Calculations on V_O^× (site 4 of 5) in NbAlSc2O7 [#8] (33-atom cell, from the pure elements) with r²SCAN yield a defect formation energy of 6.28 eV. Calculations on Au_i^× in In2Ag3AuNi6 [#156] (36-atom cell, from the pure elements) with AM05 (remark: doubtful: it includes the strain energy of another functional's geometry) yield a defect formation energy of -0.75 eV. Calculations on N_i^× in GaAg14Ge [#38] (32-atom cell, from the pure elements) with MACE-MPA-0 (machine-learned potential) yield a defect formation energy of 1.70 eV. Calculations on V_La^× (next to 3 Rh) in CoRh3La8 [#166] (24-atom cell, from the pure elements) with r²SCAN yield a defect formation energy of 2.28 eV. Calculations on V_La^× in Pd4LaSr3 [#123] (32-atom cell, from the pure elements) with vdW-DF2 (remark: doubtful: it includes the strain energy of another functional's geometry) yield a defect formation energy of 2.38 eV. Calculations on V_Zn^× in ZnCo2Y [#160] (32-atom cell, from the pure elements) with SOGGA (remark: doubtful: it includes the strain energy of another functional's geometry) yield a defect formation energy of 1.72 eV. Calculations on V_Se^× (site 1 of 6) in Pt3TaSe6Te2 [#156] (36-atom cell, from the pure elements) with PET-OMat-S (machine-learned potential) (remark: doubtful: it includes the strain energy of another functional's geometry) yield a defect formation energy of 2.43 eV. Calculations on H_i^× in Sn2Pb2SeTe3 [#166] (32-atom cell, from the pure elements) with r2SCAN+rVV10 yield a defect formation energy of 1.41 eV. Calculations on a neutral Mg vacancy in Ba3MgO [Pm-3m] (40-atom cell, from the pure elements) with GGA-PBEsol yield a defect formation energy of 0.84 eV. Calculations on F_i^× in Al3GaP2As2 [#160] (32-atom cell, from the pure elements) with HSE (remark: doubtful: it includes the strain energy of another functional's geometry) yield a defect formation energy of -1.50 eV. Calculations on V_Hg^× (site 2 of 2) in Hg2Cd4Se3Te3 [#6] (24-atom cell, from the pure elements) with GGA-PBEsol yield a defect formation energy of 1.74 eV. With MS1, we obtain for W_Ta^× in WNb2TaC3 [#160] (28-atom cell, from the pure elements) (remark: doubtful: it includes the strain energy of another functional's geometry) a defect formation energy of 0.82 eV. Calculations on H_i^× in Ti2WNbO8 [#35] (24-atom cell, from the pure elements) with r²SCAN yield a defect formation energy of 0.82 eV. With PET-OMat-S (machine-learned potential), we obtain for a neutral Cu interstitial in SrPtH4 [Immm] (36-atom cell, from the pure elements) a defect formation energy of 0.94 eV. Calculations on a neutral O interstitial in HfTi3C2N2 [R-3m] (32-atom cell, from the pure elements) with GAM (remark: doubtful: it includes the strain energy of another functional's geometry) yield a defect formation energy of 2.43 eV. With HSE, we obtain for a neutral C interstitial in Ta2Nb3C2N3 [P3m1] (40-atom cell, from the pure elements) (remark: doubtful: it includes the strain energy of another functional's geometry) a defect formation energy of 0.26 eV. With PET-OMat-S (machine-learned potential), we obtain for Mn_Pt^× in Cu2PtMn [#123] (32-atom cell, from the pure elements) a defect formation energy of 1.58 eV. Calculations on V_In^× in NiInGe [#216] (24-atom cell, from the pure elements) with BEEF-vdW (remark: doubtful: it includes the strain energy of another functional's geometry) yield a defect formation energy of 1.05 eV. Calculations on V_Hf^× (site 2 of 2) in Hf2CSn [#160] (28-atom cell, from the pure elements) with SevenNet-0 (machine-learned potential) yield a defect formation energy of 3.70 eV. With PET-OMat-S (machine-learned potential), we obtain for V_Pd^× (site 4 of 6) in Sn4AgPd15 [#123] (40-atom cell, from the pure elements) a defect formation energy of 1.24 eV. Calculations on a neutral As vacancy (next to 2 Cd and 6 Zn) in CsCdZn3As3 [Pmm2] (32-atom cell, from the pure elements) with optPBE-vdW (remark: doubtful: it includes the strain energy of another functional's geometry) yield a defect formation energy of 0.74 eV. Calculations on V_Ga^× in GaPdLaN [#129] (32-atom cell, from the pure elements) with HSE (remark: doubtful: it includes the strain energy of another functional's geometry) yield a defect formation energy of 2.08 eV. Calculations on a neutral Mo vacancy (site 1 of 3) in TaMo3Se7Te [P3m1] (36-atom cell, from the pure elements) with SG4 (remark: doubtful: it includes the strain energy of another functional's geometry) yield a defect formation energy of 4.23 eV. Calculations on V_Ge^× (site 8 of 8) in SnGe2 [#25] (24-atom cell, Sn-rich) with DFT-LDA yield a defect formation energy of 1.55 eV. Calculations on Sb_S^× (site 3 of 3) in SbS [#164] (36-atom cell, Sb-rich) with rev-vdW-DF2 yield a defect formation energy of 0.98 eV. Calculations on V_Ge^× in MgLi2GeTe4 [#82] (32-atom cell, from the pure elements) with r²SCAN yield a defect formation energy of 2.89 eV. Calculations on Zr_i^× in Rh8ZrSb2 [#71] (33-atom cell, from the pure elements) with PET-OMat-S (machine-learned potential) yield a defect formation energy of -2.82 eV. With PET-OMat-S (machine-learned potential), we obtain for V_Sn^× (site 2 of 3) in Sn3Pb3SSe5 [#156] (36-atom cell, from the pure elements) a defect formation energy of 0.78 eV. With GGA-PBEsol, we obtain for V_Ni^× in SnNi2Zr2 [#136] (40-atom cell, from the pure elements) a defect formation energy of 1.46 eV. With r²SCAN, we obtain for Zr_Ru^× (14-fold site) in Ru5V4Zr [#123] (40-atom cell, from the pure elements) a defect formation energy of 0.89 eV. Calculations on V_O^× (site 3 of 3) in Lu2Ba2O5 [#46] (36-atom cell, from the pure elements) with r²SCAN yield a defect formation energy of 6.15 eV. Calculations on a neutral In vacancy (site 1 of 7) in In7P2As4Sb [R3m] (42-atom cell, from the pure elements) with DFT-LDA (remark: doubtful: it includes the strain energy of another functional's geometry) yield a defect formation energy of 4.10 eV.